Formula, Symmetry, Theory, Remark, Energy of formation [eV/atom]
Mo2Ni3Au3, Pmmn, SOGGA11, doubtful: it includes the strain energy of another functional's geometry, 0.18
V2In, Cmcm, DFT (PBEsol), "doubtful: the cells may differ in a second way, such as a distortion that only some of them made, so their differences needn't come from the stated change", 0.13
tetragonal PtCuAsO, P4/nmm, DFT (PBEsol), -, -0.33
cubic Ca2ScNbO6, Fm-3m, WC, doubtful: it includes the strain energy of another functional's geometry, -3.17